Simulation summary

PBEsol on HSE06 geometries gives the complex formed by Nb at the Hf position and Si at the Hf position in baddeleyite-type hafnium oxide (charge 0, spin 1/2, about C1 symmetry, nucleus: Hf with 7 O at 2.09 to 2.25 Å, 3.44 Å from the atom with the most spin) (remark: hardly checked against measurements for such a metal; the isotropic part lacks core polarization) a Hf-177 isotropic HFCC of 3.04 MHz and an axial part (A∥ − A_iso)/2 of the ¹⁷⁷Hf hyperfine tensor of -0.39 MHz.